DFT results

We ran rev-vdW-DF2 with HSE06 band edges on a P$_{N}$ center in indium nitride (with the pure elements as reservoirs) (remark: an unsure finite-size correction; not checked against measurements) and found that its formation energy with Fermi level in mid gap is 0.75 eV and its most stable charge with Fermi level in mid gap is 0.00 e.
When the gas-phase dissociative ionization e⁻ + AlH(OSiMe3) → Al(OSiMe3)⁺ + H + 2 e⁻ is calculated with ωB97M-V//ωB97X-D3(BJ) (remark: not checked against measurements), the thermochemical threshold energy at 0 K is 9.93 eV.
When L12 Al3Zr(111) with one adsorbed O atom per cell (116 Å² surface cell) is calculated with LAK + Boltzmann transport (remark: the same calculation in r2SCAN missed its lab check on pure metals; a wider cell would probably scatter more), the diffuseness 1 - p of electron scattering (share of drift momentum lost, 0 if specular) is 0.530, the added resistivity times thickness per surface of a thick film is 9.32 μΩ cm nm, the diffuse-scattering cross-section per defect is 4.7 Å² and the rise in resistivity times thickness over the clean surface's, scaled to one defect per nm² is 0.83 μΩ cm nm.
We ran r2SCAN + spin-orbit coupling on NbAu2 [P6/mmm] (remark: not checked against measurements; the lattice has imaginary phonons at 295 K in one or more functionals) and found that its squared Drude plasma energy (along a) is 8.79 eV² and its squared Drude plasma energy (along c) is 47.2 eV².
We ran vdW-DF2 on Hf(NMe2)4 adsorbed on Ru(0001), with a quarter layer of O in hcp hollows (2×2) (coverage 0.99 per nm², intact) and found that its shortest bond from adsorbate Hf to surface O is 2.19 Å.
We ran harmonic transition-state theory on rev-vdW-DF2 on the elementary step NO* → N* + O* on the Al-terminated (110) surface of γ-phase TiAl (remark: this method missed its lab check on barriers; no saddle was found on the path) and found that its log10 of the forward rate constant in s⁻¹ (200 °C) is 13.0, its log10 of the forward rate constant in s⁻¹ (300 °C) is 13.1, its log10 of the forward rate constant in s⁻¹ (400 °C) is 13.1 and its log10 of the backward rate constant in s⁻¹ (300 °C, per site at unit coverages) is -19.2.
We ran r2SCAN ΔSCF on r2SCAN+rVV10 geometries on a surface Ir atom (bonded to 9 Ir, and to O of the adsorbate; 1.2 Å below the adsorbate-free surface's top heavy atom; one of 2 alike) beside intact adsorbed RuO4 on Ir(111) slab with a p(2×2) array of O adatoms in threefold fcc positions (¼ monolayer) (coverage 0.98 per nm²) (remark: its lab check passed, but had no case like this; a bond of the surface opens) and found that its core-level Ir 4f7/2 binding energy (from the Fermi level, calibrated to one measured line) is 60.78 eV, its core-level Ir 4f7/2 binding-energy shift (relative to the substrate's own line) is -0.03 eV, its initial-state part of the Ir 4f7/2 shift (relative to the substrate's own line) is -0.08 eV and its final-state (screening) part of the Ir 4f7/2 shift (relative to the substrate's own line) is 0.05 eV.
When the reaction C3H8(g) → CH(CH3)2* + H* (dissociative adsorption; CH(CH3)2 goes to the Si atom and H to the C atom) at two bonded surface atoms (bare Si and bare C) on otherwise H-covered (11$\bar{2}$0) surface of 4H-SiC (1.07 nm² cell) is calculated with r2SCAN+rVV10, the C-Si distance at the transition state (a bond that the reaction forms) is 2.30 Å, the H-C distance at the transition state (a bond that the reaction forms) is 1.59 Å, the C-H distance at the transition state (a bond that the reaction breaks) is 1.36 Å and the lower bound on the transition state's imaginary frequency is 1368 cm-1.
We ran r2SCAN + T-matrix and Boltzmann transport on a Fe$_{Si}$ center in β-silicon nitride [P6$_3$/m] (charge -1, 5 unpaired electrons, no free-carrier scattering, 1e20 defects/cm³) (remark: this method missed its lab check on dopants that give free carriers; the defect's scattering is probably a little low; leaves out scattering by the defect's spin or reorientation; this method makes the pure crystal's conductivity far too high) and found that its mean phonon-defect scattering rate from the force-constant change alone (2 THz) is 0.42 ns⁻¹, its mean phonon-defect scattering rate from the force-constant change alone (3 THz) is 5.2 ns⁻¹, its mean phonon-defect scattering rate from the force-constant change alone (4 THz) is 8.5 ns⁻¹, its mean phonon-defect scattering rate from the force-constant change alone (6 THz) is 70 ns⁻¹, its mean phonon-defect scattering rate from the force-constant change alone (8 THz) is 130 ns⁻¹ and its mean phonon-defect scattering rate from the force-constant change alone (12 THz) is 99 ns⁻¹.
When the P21/c monoclinic phase of HfO$_2$ with Mg dopants at 6.25% of cation sites and charge-neutralizing O vacancies at 3.12% of sites (stress-free, one quasi-random Hf30Mg2O62 cell) is calculated with HSE06 (remark: not checked against measurements), the computed band gap (counting any defect levels) is 5.35 eV.
When an In atom (neighbours O at 2.12, 2.16, 2.18, 2.22 and 2.33 Å; nearest metal Ga at 2.97 Å; 5.89 Å from the defect) at an O vacancy (charge +1; the missing O was bonded to 1 Ga and 2 Zn; nearest metals Ga at 1.8 Å, Zn at 1.9 Å, Zn at 2.2 Å, Zn at 3.2 Å and Zn at 3.5 Å) in amorphous InGaZnO$_4$ with a low mass density of 5.53 g cm⁻³ is calculated with r2SCAN (remark: a learned potential made the glass; this form is never the stable one in HSE06), the net s spin on the atom (in its PAW sphere) is 0.021 electrons, the net p spin on the atom (in its PAW sphere) is 0.021 electrons and the net d spin on the atom (in its PAW sphere) is 0.013 electrons.
We ran ωB97M-V without VV10//ωB97X-D3(BJ) on gaseous ZnHMe (name: hydrido(methyl)zinc) (remark: not checked against measurements) and found that its mean static electronic polarizability is 6.07 Å³.
When a Zn atom (neighbours O at 1.93, 1.95, 1.95 and 2.29 Å; H at 1.75 Å; nearest metal Ga at 2.88 Å; 1.75 Å from the defect) at interstitial H (charge 0; as H on metal; nearest metals Zn at 1.8 Å, Ga at 2.2 Å, In at 2.5 Å, Ga at 3.2 Å and Ga at 3.4 Å) in a-InGaZnO (In:Ga:Zn = 2:3:1) is calculated with HSE06 on r2SCAN geometries (remark: a learned potential made the glass; the structure isn't a minimum in HSE06; this form is never the stable one in HSE06), the net s spin on the atom (in its PAW sphere) is -0.008 electrons, the net p spin on the atom (in its PAW sphere) is 0.004 electrons and the net d spin on the atom (in its PAW sphere) is 0.040 electrons.
We ran r2SCAN+rVV10//rev-vdW-DF2 on zirconium tetrachloride [P2/c] (remark: not checked against measurements; has imaginary modes) and found that its harmonic enthalpy of formation at 298 K (from solid Zr and Cl2 gas at 1 bar) is -2.147 eV/atom.
We ran r2SCAN on HSE06 geometries on O on N's site in BN [F-43m] (charge 0, spin 1/2, about Td symmetry, nucleus: N with 4 B at 1.56 to 1.57 Å, 4.6 Å from the atom with the most spin, mean of 8 alike) (remark: this charge is never the stable one; may not be the lowest state of this charge; not fully relaxed; the cell is far too small for this state) and found that its quadrupole coupling eQVzz/h of ¹⁴N is 0.02 MHz and its net spin on the atom (in its Voronoi cell) is 0.003 electrons.
We ran r2SCAN with HSE06 band edges on a Ni$_{La}$ center in hexagonal lanthana [P$\bar{3}$m1] (with the pure elements as reservoirs) (remark: not checked against measurements) and found that its formation energy with Fermi level in mid gap is 7.27 eV and its most stable charge with Fermi level in mid gap is -1 e.
We ran HSE06 ΔSCF on r2SCAN+rVV10 geometries on CH$_3$-terminated α-cristobalite SiO$_2$(101) (4.9 Si-CH$_3$/nm²) (remark: its lab check passed, but had no case like this) and found that its core-level Si 2p3/2 binding energy (interior line, about 4 Å deep, from the vacuum level, calibrated to one measured line) is 107.46 eV and its core-level O 1s binding energy (interior line, about 4 Å deep, from the vacuum level, calibrated to one measured line) is 536.75 eV.
We ran r2SCAN+rVV10 on the reaction Ru(EtCp)2 → C14H17Ru* + H* (by C-H scission; Ru(EtCp)2 = bis(ethylcyclopentadienyl)ruthenium) at a full inhibitor layer of acetic acid (bound by AcOH → C2H3O2* + ½ H2; 7.4 per nm²) on bare W(110) (1.48 nm² cell) (remark: not checked against measurements; from a constrained structure, not a true saddle; the inhibitors move aside, over an unknown barrier) and found that its transition-state energy (relative to the separated reactants) is 3.13 eV, its activation barrier (from the adsorbed state) is 3.74 eV and its shift of the transition-state energy by the inhibitor (inhibited less uninhibited surface, each at its best site) is 7.16 eV.
We ran r2SCAN with semicore states on an In atom (bonded to 6 O at 2.12 to 2.48 Å) in a-InGaZnO (In:Ga:Zn = 5:1:3) (defect-free, quenched sample 2) (remark: such values missed their lab check, which had only other elements; a learned potential made the glass) and found that its quadrupole coupling C_Q of ¹¹⁵In is -173 MHz.
We ran RPBE on rescaled rev-vdW-DF2 geometries on Si in place of one Mo atom 2.4 Å below the Si-terminated hexagonal MoSi2(10-11) surface (remark: the same calculation in rev-vdW-DF2 missed its lab check on pure metals) and found that its substitution energy (Si taken from solid Si, Mo returned to solid Mo) is 3.14 eV and its segregation energy (from the like site 4.6 Å deep, negative if this site is favored) is -0.97 eV.
We ran r2SCAN on r2SCAN+rVV10 geometries on the reaction Hf-N + NH3 → Hf-NH2 + H-N of one molecule with one Hf-N bond in vitreous Hf$_2$Si$_2$O$_5$N$_2$ (at one 2.06 Å bond picked for a low transition state, with the attacked Hf bonded to 3 O and 2 N, and the leaving N to 4 Hf at angles of 94°, 103° and 136° to the bond) (remark: barely checked against measurements; a learned potential made the glass; other bonds change too; probably about 0.2 eV too low, to judge by coupled cluster on molecules; the search is unsure in glasses with a metal; the attacked bond doesn't fully break) and found that its transition-state energy (relative to the free gas and the empty glass) is 0.33 eV and its activation barrier (from the molecule's lowest state beside the bond) is 1.47 eV.
We ran RPBE on Mn substituting for Rh at the coincidence interface of RhAl(110) with O-terminated α-quartz SiO2(0001) (one solute atom per 1.25 nm², matched at 10:6 surface cells, rotated by 0°, SiO2 strained by 0.9% and -1.1%) (remark: the same calculation in r2SCAN missed its lab check; an idealized interface, with no sites tried inside the SiO2; the partner has distorted; the conductor would break within itself first; the fracture surfaces are metastable; the bare oxygen-rich face may have a lower form) and found that its Rice-Wang change in the work of separation per solute atom (negative if embrittling) (solute on the RhAl fracture surface) is 0.59 eV.
When N-doped amorphous In-Zn-O (one N_O, In:Zn = 1:5) (at an O site originally bonded to Zn at 1.93 Å, Zn at 1.99 Å, Zn at 2.04 Å, Zn at 2.07 Å) is calculated with DD-PBE0 (remark: a learned potential made the glass; not checked against measurements, and a related check on crystals missed; a single hole may be bound too weakly; one site in one model), the transition level below conduction band (+1/0) is 0.35 eV, the transition level below conduction band (0/-1) is 0.78 eV, the transition level above valence band (+1/0) is 2.32 eV and the transition level above valence band (0/-1) is 1.89 eV.
We ran rev-vdW-DF2 on the reaction Ta(N(CH3)2)4N* → Ta(N(CH3)2)4* + N* on N-terminated ε-TaN(10-11) (remark: the saddle has no imaginary mode on a rigid slab; the barrier may be too low, as DFT didn't follow the whole path) and found that its Ta-N distance in the transition state (breaking bond) is 3.51 Å, its net Bader charge on the adsorbate in the transition state is -1.08 e and its zero-point correction to the forward barrier is -0.03 eV.